compound & space group & method & remark & result \\
\hline
InIrRhTi & F-43m & DFT (PBEsol) & doubtful: the cell is unstable against strain in DFT & elastic stiffness c11 142.8 GPa; elastic stiffness c12 248.7 GPa; elastic stiffness c44 75.97 GPa \\
Cu$_{3}$Ga$_{2}$Zn & P4/mmm & PET-OMat-S (machine-learned potential) & doubtful: the cell is unstable against strain in DFT & elastic stiffness c11 89.78 GPa; elastic stiffness c12 98.91 GPa; elastic stiffness c13 92.53 GPa; elastic stiffness c33 149.9 GPa; elastic stiffness c44 50.39 GPa \\
LiO$_{2}$Sc & R-3m & DFT (PBEsol) & doubtful: the cell is unstable against strain in DFT & elastic stiffness c11 226.4 GPa; elastic stiffness c12 63.32 GPa; elastic stiffness c13 48.18 GPa; elastic stiffness c33 295.1 GPa; elastic stiffness c44 -14.37 GPa \\
InOSn$_{3}$ & Pm-3m & SevenNet-l3i5 (machine-learned potential) & - & elastic stiffness c11 43.42 GPa; elastic stiffness c12 28.93 GPa; elastic stiffness c44 -2.85 GPa \\
Ca$_{2}$SiTe$_{4}$ & I-42m & DFT (PBEsol) & doubtful: the cell is unstable against strain in DFT & elastic stiffness c11 24.82 GPa; elastic stiffness c12 6.43 GPa; elastic stiffness c13 4.84 GPa; elastic stiffness c33 8.37 GPa; elastic stiffness c44 -3.97 GPa \\
Mg2AsH & R-3m & DFT (PBEsol) & doubtful: the cell is unstable against strain in DFT & elastic stiffness c11 82.82 GPa; elastic stiffness c12 62.55 GPa; elastic stiffness c13 53.92 GPa; elastic stiffness c33 65.64 GPa; elastic stiffness c44 61.95 GPa \\
In$_{3}$PtSn$_{8}$ & Pm-3m & DFT (PBEsol) & - & elastic stiffness c11 76.72 GPa; elastic stiffness c12 41.87 GPa; elastic stiffness c44 -2.12 GPa \\
Zn2PtAg & P4/mmm & SevenNet-l3i5 (machine-learned potential) & - & elastic stiffness c11 156.5 GPa; elastic stiffness c12 91.36 GPa; elastic stiffness c13 117.5 GPa; elastic stiffness c33 186.0 GPa; elastic stiffness c44 34.18 GPa \\
Ag$_{2}$FO$_{2}$Rh & P-3m1 & SOGGA11 & doubtful: the cell is unstable against strain in DFT & elastic stiffness c11 113.5 GPa; elastic stiffness c12 68.33 GPa; elastic stiffness c13 57.41 GPa; elastic stiffness c33 65.08 GPa; elastic stiffness c44 -72.23 GPa \\
GeO$_{6}$Ru$_{2}$ & P-31m & DFT (PBEsol) & doubtful: the cell is unstable against strain in DFT & elastic stiffness c11 -21.93 GPa; elastic stiffness c12 581.6 GPa; elastic stiffness c13 192.7 GPa; elastic stiffness c33 344.2 GPa; elastic stiffness c44 176.0 GPa \\
AsClMgSr & R3m & PET-OMat-S (machine-learned potential) & doubtful: the cell is unstable against strain in DFT & elastic stiffness c11 62.80 GPa; elastic stiffness c12 13.35 GPa; elastic stiffness c13 1.33 GPa; elastic stiffness c33 15.82 GPa; elastic stiffness c44 -3.88 GPa \\
CuGeMgPd & F-43m & MACE-MPA-0 (machine-learned potential) & - & elastic stiffness c11 94.47 GPa; elastic stiffness c12 96.45 GPa; elastic stiffness c44 25.27 GPa \\